DFT results

r2SCAN run on ZrCuGaAl (Pmmm) finished: polycrystalline shear wave velocity = 3.425 km s⁻¹, Θ_D (elastic) = 448.1 K
PBEsol run on In3Sc2N5 (Imm2) finished: polycrystalline shear wave velocity = 2.905 km s⁻¹, Θ_D (elastic) = 394.8 K
PBEsol run on GaCsBr3 (C2/m) finished: polycrystalline shear wave velocity = 0.870 km s⁻¹, Θ_D (elastic) = 86.06 K
PBEsol run on MgGe4Se5 (C2/m) finished: polycrystalline shear wave velocity = 2.803 km s⁻¹, Θ_D (elastic) = 332.7 K